Computed values

Calculations on a regular Al–Sn bond near the a-Al2O3/SnO(001) interface (0.7 Å into the SnO from interface 1, total charge +1, reaction: Al-H-Sn → Al-Sn + H on a nearby anion) with r2SCAN+rVV10 + harmonic transition-state theory (remark: one path at one site in one model; only H's modes are counted; no tunnelling; not checked against measurements) yield a forward-rate isotope ratio, H over D, at T = 125 °C of 2.2, a forward-rate isotope ratio, H over D, at T = 400 °C of 1.7, a hydrogen/deuterium rate ratio of the back reaction at 125 °C of 4.6 and a hydrogen/deuterium rate ratio of the back reaction at 400 °C of 2.6.

Calculations on an N vacancy near the interface of Al2O3 on GaN(0001) (6.1 Å into the GaN from interface 2, the N face, (000-1), of GaN against Al2O3, total charge +2, reaction: H in the N vacancy → the vacancy + H on a nearby anion) with r2SCAN + harmonic transition-state theory (remark: one path at one site in one model; only H's modes are counted; no tunnelling; not checked against measurements) yield a forward-rate isotope ratio, H over D, at T = 125 °C of 1.1 and a forward-rate isotope ratio, H over D, at T = 400 °C of 1.3.

Calculations on V_O defect in the interface region of SiO2 on Si(001) (0.1 Å into the Si from interface 1, total charge 0, reaction: Si-Si + HF → Si-F + H-Si) with r2SCAN + harmonic transition-state theory (remark: one path at one site in one model; only H's modes are counted; no tunnelling; not checked against measurements) yield a forward-rate isotope ratio, H over D, at T = 125 °C of 3.9, a forward-rate isotope ratio, H over D, at T = 400 °C of 2.4, a hydrogen/deuterium rate ratio of the back reaction at 125 °C of 2.3 and a hydrogen/deuterium rate ratio of the back reaction at 400 °C of 1.8.

With r2SCAN + harmonic transition-state theory, we obtain for a Si dangling-bond site (neighbours: two O, one Ge) near the SiO2-on-Ge(001) interface (1.1 Å into the amorphous SiO2 from interface 2, total charge 0, reaction: Si• + HCl → Si-Cl + H) (remark: one path at one site in one model; only H's modes are counted, with one too many at the saddle; no tunnelling; not checked against measurements) a forward-rate isotope ratio, H over D, at T = 125 °C of 0.8 and a forward-rate isotope ratio, H over D, at T = 400 °C of 0.9.

With r2SCAN + harmonic transition-state theory, we obtain for an O vacancy near the interface of SiO2 on Si0.5Ge0.5(001) strained to Si (0.1 Å into the amorphous SiO2 from interface 1, total charge +1, reaction: among the atoms of Si-H-Si, a step that breaks Si-H and forms Si-Si and O-H) (remark: one path at one site in one model; a more direct path may be much lower; more than one step, with one saddle converged; only H's modes are counted; no tunnelling; not checked against measurements) a forward-rate isotope ratio, H over D, at T = 125 °C of 2.4, a forward-rate isotope ratio, H over D, at T = 400 °C of 1.8, a hydrogen/deuterium rate ratio of the back reaction at 125 °C of 4.9 and a hydrogen/deuterium rate ratio of the back reaction at 400 °C of 2.6.

Calculations on oxygen vacancy near the interface of (0001)-oriented GaN with HfO2 (2.5 Å into the amorphous HfO2 from interface 1, the Ga face, (0001), of GaN against HfO2, total charge +1, reaction: H in the O vacancy → the vacancy + H on a nearby anion) with r2SCAN + harmonic transition-state theory (remark: one path at one site in one model; only H's modes are counted; no tunnelling; not checked against measurements) yield a forward-rate isotope ratio, H over D, at T = 125 °C of 2.2 and a forward-rate isotope ratio, H over D, at T = 400 °C of 1.7.

With r2SCAN + harmonic transition-state theory, we obtain for an O vacancy near the interface of SiO2 on the polar faces of 4H-SiC (3.1 Å into the amorphous SiO2 from interface 1, the Si face, (0001), of 4H-SiC against SiO2, total charge 0, reaction: Si-Si + a free H atom → Si• + H-Si, or a bridge of H) (remark: one path at one site in one model; the reactants have a lower arrangement; only H's modes are counted, with one too many at the saddle; no tunnelling; not checked against measurements) a forward-rate isotope ratio, H over D, at T = 125 °C of 0.6 and a forward-rate isotope ratio, H over D, at T = 400 °C of 0.8.